First-principles data

According to r2SCAN, SrY15Si16 (Cmm2) has an E_form of -0.9 eV per atom.

According to r2SCAN, a (0 0 1)-oriented surface of GdCo2Ni2B (Cmm2) has a ΔE_H* (r2SCAN) of -0.99 eV, a ΔE_N* (r2SCAN) of -1.24 eV and a hydrogen adsorption energy minus nitrogen adsorption energy with the r2SCAN meta-GGA functional of 0.25 eV.